{"compound": "tau-boride Co20Al3B6 (111) surface", "system": "another cut of the same face", "method": "r2SCAN meta-GGA", "surface energy [J/m2]": 2.29}
{"compound": "Ge2 Sb2 Se3 Te2", "space_group": "C2/m, monoclinic", "method": "G0W0@HSE06 with spin-orbit coupling", "inversion energy by G0W0 (negative if inverted) [eV]": 1.09, "margin of the class by G0W0 [eV]": 1.09}
{"compound": "Au1 Ta1 Te5 W1", "space_group": "P2/m, monoclinic", "method": "r2SCAN+rVV10", "energy of formation [eV/atom]": -0.18}
{"compound": "WGaSi", "space_group": "P222", "method": "r2SCAN meta-GGA", "volume [Å³/atom]": 14.2}